Computed values

According to PBEsol, the band of the symmetric C-H stretch of CH3 bonded to N (3 modes per cell) at the reacting site after the step Si-H* + Hf(NEtMe)4 → Si-Hf(NEtMe)3* + HNEtMe on Si(111) with a full monolayer of H in on-top sites (supercell cross-section 1.2 nm²) (remark: not checked against measurements; the product may have lower forms) has an out-of-plane IR intensity per cell of 9.9 km/mol.

At the RPBE on rescaled rev-vdW-DF2 geometries level, Pt_Ni in NiSi₂(111) (Si-terminated, site depth 0.7 Å) (remark: the same calculation in rev-vdW-DF2 missed its lab check on pure metals) shows a Pt_Ni defect formation energy (μ_Pt from solid Pt, μ_Ni from ferromagnetic bulk Ni) of -0.24 eV and an energy change on moving the impurity to this site from an equivalent site 3.8 Å below the surface of -0.11 eV.

At the scalar-relativistic CCSD(T) level, the isolated neutral Li–V diatomic system (lowest-energy electronic solution found, head-on encounter, energy as ECM) (remark: not checked against measurements) shows a r_min at 3 eV of 1.465 angstrom, a r_min at 10 eV of 1.129 angstrom, a r_min at 30 eV of 0.879 angstrom, a r_min at 100 eV of 0.621 angstrom, a r_min at 300 eV of 0.4173 angstrom and a r_min at 1000 eV of 0.2555 angstrom.

According to r2SCAN, the bcc tungsten (001) junction containing 8.3 fluorine atoms per square nanometre at the interface (listed in order from bottom to top, close-packed rows aligned in plane) (remark: this method missed its lab check; an idealized interface; it has moments that may be an artifact) has a work of separation along the weakest cleavage plane of 2.92 J/m².